First-principles data

Crystal, System, Theory, Remark, Result
α-cristobalite SiO2(101) surface with 4.9 single silanols/nm², "etch step (*O)3TiF + HF(g) + H2O(g) → (*O)2TiF2···*OH + H2O(g) (HF adding across the Ti-O back bond, with H2O as the proton's relay; Ti in place of the reacting Si atom), 1.63 nm² cell", HSE06-D3(BJ)//r2SCAN+rVV10 with a ωB97M-V cluster correction, "r2SCAN+rVV10 missed its lab check on barriers; a better way to the gas may need less; a lower adsorbed state, with the proton already passed, may exist", "ΔE_overall (maximum of later-state minus earlier-state energy, incl. desorption) 0.82 eV"
outward carbon transport at the (100)-oriented rhodium surface, "1.7 C atoms/nm², from its most stable site 2.15 to 4.3 Å deep to that up to 2.15 Å deep", BEEF-vdW on rescaled rev-vdW-DF2 geometries, -, overall electronic energy barrier (w/o ZPVE) 1.56 eV